Calculated properties

Crystal & Symmetry & Case & Functional & Remark & Result \\
\hline
Mo2N & I41/amd & V migration by the interstitial mechanism & DFT-r2SCAN & not checked against measurements; the host's order may not be its lowest; the perfect host can distort, which makes this less sure; the ideal crystal is unstable in this method; too small to resolve in some methods & migration barrier (along [010]) 0.28 eV; migration barrier (in all three dimensions) 0.56 eV \\
Ta2C & P-3m1 & Ti migration by the interstitial mechanism & optB86b-vdW on r²SCAN geometries & not checked against measurements; a lower, disordered structure isn't counted & migration barrier (within the (001) plane) 2.24 eV; upper bound on the migration barrier (in all three dimensions) 3.04 eV; solution energy at the highest saddle (against bulk Ti) 8.77 eV \\